1. Cd1 Mg3 O6 Zn2 (#1), neutral O-site vacancy (V(O)) (site 6 of 6), 24-atom supercell, referenced to the pure elements: DFT (PBEsol) defect formation energy 3.6 eV
2. Pb6 S5 Se1 (#10), neutral S-site vacancy (V(S)) (site 3 of 3), 24-atom supercell, referenced to the pure elements: DFT-LDA defect formation energy 2.4 eV
3. Cu1 Ti1 (#187), neutral antisite Ti on the Cu sublattice (Ti(Cu)), in the copper-rich limit, using a cell of 36 atoms: DFT (PBE) defect formation energy -0.6 eV
4. ordered W0.75Mo0.25Se2 (#187), neutral Se-site vacancy (V(Se)) (site 1 of 4), 36-atom supercell, referenced to the pure elements: vdW-DF-cx (remark: doubtful: it includes the strain energy of another functional's geometry) defect formation energy 3.1 eV
5. cadmium chloride (CdCl2), neutral Cd-site vacancy (V(Cd)) in a sheet, +0.8% in-plane biaxial strain, 36-atom supercell, Cl-rich conditions: MACE-MPA-0 (machine-learned potential) defect formation energy -0.7 eV
6. Ca1 I6 Mg2, neutral Mg-site vacancy (V(Mg)) in a sheet, 27-atom supercell, referenced to the pure elements: DFT (PBE) (remark: doubtful: it includes the strain energy of another functional's geometry) defect formation energy 4.9 eV
7. LiMg6GaO8 (P4/mmm), neutral O vacancy (next to 6 Mg), 32-atom cell, from the pure elements: r2SCAN meta-GGA (remark: doubtful: it includes the strain energy of another functional's geometry) defect formation energy 7.5 eV
8. Pd1 Pt1 Te4 (#14), neutral Te-site vacancy (V(Te)) (next to 1 Pd, 2 Pt and 1 Te), 24-atom supercell, referenced to the pure elements: optB88-vdW (remark: doubtful: it includes the strain energy of another functional's geometry) defect formation energy 1.3 eV